A neutral H interstitial in MgTa3B8 [P6/mmm] (48-atom cell, from the pure elements) was studied in DFT (r2SCAN), where its defect formation energy equals 1.0 eV.
Within r2SCAN+SOC, Ge_Al (next to 8 Al and 4 W) in W2RuAl5 [P4/mmm, no. 123] (1 in 20) is found to have a density of states within about 0.4 eV of the Fermi level of 0.540 states/eV per atom.
Y8C3N [R-3m] was studied in PET-MAD-S 1.6 (machine-learned potential), where its elastic constant C44 equals 10.95 GPa, its Poisson's ratio (Hill average) equals 0.286, its longitudinal speed of sound in a polycrystal equals 4.345 km/s, its transverse speed of sound in a polycrystal equals 2.379 km/s and its elastic Debye temperature equals 278.6 K.
Within DFT (r2SCAN), PbCd3Se2Te2 [Amm2, no. 38] is found to have a volume of 33 Å³/atom.
Within PET-MAD-S 1.6 (machine-learned potential), Pt2AgZn2 [P4/mbm] (remark: without LO-TO splitting) is found to have a top optical phonon of 244 cm-1.
Within rVV10, a 2D form of NbMo2S2Se4 [Cm, no. 8] (1 layer) is found to have a density of states within about 0.2 eV of the Fermi level of 0.518 states/eV per atom.
The (110) facet of ScInZnSe3 [Cmcm, no. 63] (7.5 Å film) was studied in optPBE-vdW, where its ionization energy equals 5.6 eV.
Within DFT-PBEsol, Au2CuIn [I4/mmm, no. 139] is found to have an elastic Debye temperature of 155.0 K.
Within r2SCAN+D3(BJ)-ATM, Cl_O in Na2LaO6I [R-3, no. 148] (1 in 18) is found to have a net spin moment of the cell of 1 μB and a largest spin moment on one atom of 0.160 μB.
Rb2Hg2SnI4 [I4/mmm, no. 139] was studied in DFT (r2SCAN), where its volume equals 41 Å³/atom.
Within r2SCAN+D3(BJ), Mo2ReSSe5 [Cm] is found to have an energy of formation of -0.6 eV/atom.
Within vdW-DF-C09, the (101) facet of Ag4Cu [I4/m, no. 87] (10.0 Å film) (remark: doubtful: it includes the strain energy of another functional's geometry) is found to have a surface energy of 1.6 J/m2.